Calculated properties

formula, symmetry, case, functional, result, experiment
Li3Al2, "R-3m, #166", -, PBEsol, elastic constant C33 91.24 GPa; elastic constant C44 29.27 GPa; Poisson's ratio (Hill average) 0.152; longitudinal speed of sound in a polycrystal 7.505 km/s; transverse speed of sound in a polycrystal 4.807 km/s; elastic Debye temperature 625.6 K, -
rock-salt CaS, -, +1% [001] uniaxial strain, GW (G0W0@PBE), calculated smallest direct gap 4.992 eV, "unstrained CaS (NaCl structure, Fm-3m): smallest direct gap = 5.34 eV (2 K, at X)"
ZrVC2, P4/mmm, on the lattice of TiVC2, PBEsol, mean distance to the nearest neighbour 2.093 Å; mean distance from the Zr site to its 6 nearest neighbours 2.102 Å, -
Ti2CN, "P4/mmm, #123", -, PBEsol, volume 10 Å³ per atom, -
delafossite LaCuO2, -, -, r²SCAN, lattice constant a 3.845 Å; lattice constant c 16.95 Å; density 5.383 g/cm³; mean distance to the nearest neighbour 1.964 Å; shortest distance from O to its first shell of neighbours 1.804 Å; longest distance from O to its first shell of neighbours 1.804 Å, "a = 3.833, c = 17.092 Å (delafossite)"
GaAlP2, "P3m1, #156", -1% (0001) biaxial strain, PBEsol, volume 20 Å³ per atom, -
AlGa2P2As, "I-4m2, #119", -, PET-OMAD-S (machine-learned potential), lowest optical phonon at the zone centre (negative if imaginary) 79.72 cm⁻¹; mean lattice thermal conductivity at 300 K 24.88 W/(m K); lattice thermal conductivity across the c axis at 300 K 27.89 W/(m K); mean lattice thermal conductivity at 300 K with a single isotope of each element 25.23 W/(m K), -
AlCu3, P-6m2, -, r²SCAN, formation energy -0.1 eV per atom, AlCu3 (phase not stated): formation enthalpy = -16.8 kcal/mol (298 K)